First-principles data

- WMoTi2C2N2 (Pm): PBEsol net magnetic moment 0.08 μB/atom
- SnSiGe2 (Pmn21), (100)-oriented surface, H-capped slab of thickness 4.1 Å: PBEsol electron affinity 3.09 eV
- zinc-blende CdS: PET-OMAD-S (machine-learned potential) shear modulus (Hill average) 16.51 GPa, Young's modulus (Hill average) 45.38 GPa, elastic constant C11 72.12 GPa, elastic constant C12 53.97 GPa, elastic constant C44 24.64 GPa, Poisson's ratio (Hill average) 0.374; vs expt.: CdS (P63mc): Young's modulus 45 GPa, Poisson's ratio 0.38; CdS (hexagonal, P63mc): shear modulus 15 GPa (293 K, polycrystal average from single-crystal data)
- HfZr2N3 (P-3m1): PBEsol volume 11.6 Å³/atom